Calculated properties

r2SCAN run on Pd8AuAl (No. 83) finished: bulk modulus = 178 GPa